{"formula": "TaC", "sg": "Fm-3m", "case": "freestanding [100]-oriented nanowire, 0.44 nm in diameter,, longitudinal transport at 300 K, one 6-atom Ta3C3 unit per period", "xc": "RPBE on rescaled r2SCAN geometries", "remark": "not checked against measurements; very sensitive to the Fermi level", "ballistic electrical conductance for a chemical potential shift of -0.2 eV [G₀]": 1.00, "ballistic electrical conductance for a chemical potential shift of -0.1 eV [G₀]": 1.00, "ballistic electrical conductance for a chemical potential shift of +0.1 eV [G₀]": 1.99, "ballistic electrical conductance for a chemical potential shift of +0.2 eV [G₀]": 2.79}
{"formula": "amorphous In-Ga-O with In:Ga = 2:1", "case": "O atom (bonded to 1 In and 2 Ga; to 2 In and 2 Ga without the defect; 2.74 Å from the defect) at interstitial H (charge -1; as H on metal; nearest metals In at 1.8 Å, In at 2.0 Å, Ga at 2.4 Å, Ga at 3.3 Å and Ga at 3.6 Å)", "xc": "r²SCAN", "remark": "such values missed their lab check; a learned potential made the glass; usually not the lowest form at this charge", "C_Q (e²qQ/h) of ¹⁷O [MHz]": 5.35, "quadrupolar asymmetry parameter ηQ": 0.46}